Calculated properties

Crystal	Symmetry	System	Theory	Remark	r²SCAN co-adsorption energy of adjacent CH4 fragments [eV]
Ba8SiO6	I4/mmm	(001) surface	r2SCAN	on the Ba2O side of (001), C next to Ba, H to O	0.53
Th2Ni2In	Cmmm	(010) surface	r2SCAN	on (010), nearest to Ni and Th	-0.18
AsKReTe7W5 (001) surface	P1	-	r2SCAN	on the K side of (001), C next to Re, H to As and Re	0.40
B2C2Mg (100) surface	Pnnm	-	r2SCAN	on (100), C next to Mg, H to C	-0.52
Co18Ni14IrCu8Au2	R-3m	(0001) surface	r2SCAN	on the IrAu2 side of (0001), C next to Ir, H to Au and Ir	0.33
LuIr4B4	I41/acd	(100) surface	r2SCAN	on (100), nearest to Ir and Lu	0.35
Hf2Nb3Al2Si2	Pnma	(101) surface	r2SCAN	on (101), C next to Hf and Nb, H to Al and Nb	-0.82
AgCu4Er (111) surface	F-43m	-	r2SCAN	on the Er side of (111), nearest to Cu and Er	0.18
AgCu4Sc (111) surface	F-43m	-	r2SCAN	on the Cu side of (111), next to Cu	0.51
Ba5P3 (001) surface	Pnma	-	r2SCAN	on (001), C next to Ba, H to P	0.54
Sr7Ta2O12	P2/c	(100) surface	r2SCAN	on (100), C next to Sr, H to O	0.68
Ba3Bi3La2 (0001) surface	P63/mcm	-	r2SCAN	on the first side of (0001), nearest to Ba	-1.09